r2SCAN gives BiInO$_{3}$ (#33) (+2.25% biaxial strain parallel to (100)) a median optical transition energy E$_{med}$ of 6.404 eV, a strain energy E$_{s}$ of 4.815 meV/atom and a ⟨σ$_{∥}$⟩ (tension positive) of 2.598 GPa.
optB86b-vdW predicts that post-perovskite MgGeO3 (Cmcm) has a median optical transition energy E$_{med}$ of 10.54 eV.
PBEsol predicts that LuAlB$_{2}$O$_{6}$ (#148) (+1.6% biaxial strain parallel to (0001)) has a median optical transition energy E$_{med}$ of 11.04 eV, a strain energy E$_{s}$ of 5.846 meV/atom and a ⟨σ$_{∥}$⟩ (tension positive) of 6.421 GPa.
r2SCAN gives Cu2ZnSiS4 (Pmn21) (+1.5% uniaxial strain along [001], other dimensions held) a median optical transition energy E$_{med}$ of 6.117 eV, a strain energy E$_{s}$ of 2.046 meV/atom and a uniaxial stress (tension positive) of 2.559 GPa.
DSH predicts that LiAlSe2 (Fdd2) has a median optical transition energy E$_{med}$ of 7.966 eV.
PBEsol predicts that SiC$_{2}$N$_{4}$ (#224) (+2.4% biaxial strain parallel to (111)) has a median optical transition energy E$_{med}$ of 6.033 eV, a strain energy E$_{s}$ of 0.478 meV/atom and a ⟨σ$_{∥}$⟩ (tension positive) of 0.390 GPa.
Hartree-Fock predicts that ZnTe (P42/mnm) (+1.5% shear strain between [110] and [001]) has a median optical transition energy E$_{med}$ of 11.49 eV.
SCAN predicts that KNiO$_{6}$I (#149) (uniaxially strained by +2.4% along [0001]) has a median optical transition energy E$_{med}$ of 4.506 eV.
HSE06+BSE gives LiNbCoAl (#216) (-2.4% [110] uniaxial strain, lateral dimensions fixed) a median optical transition energy E$_{med}$ of 2.644 eV.
PBEsol gives BaAgAsO$_{4}$ (#112) (lattice fixed to that of BaAgPO$_{4}$) a median optical transition energy E$_{med}$ of 8.624 eV.
TASK predicts that kappa-Al$_{2}$O$_{3}$ has a median optical transition energy E$_{med}$ of 16.12 eV.
r2SCAN gives In$_{4}$AlP$_{4}$Sb (#44) a median optical transition energy E$_{med}$ of 4.269 eV.